First-principles data

β-N4Si3, Si on the N site, charge -1, C1 but nearly Cs symmetry by PBEsol at r2SCAN's lattice => mean separation of the defect's silicon atom from 3 neighbouring silicon atoms 2.175 angstrom
zinc-blende GeSi (F-43m, No. 216), interstitial Si, an ordered alloy, charge 0, C1 symmetry by RPBE at r2SCAN's lattice => average Si–Si bond length over 3 bonds to the defect Si in a 64-site supercell with one k-point 2.361 angstrom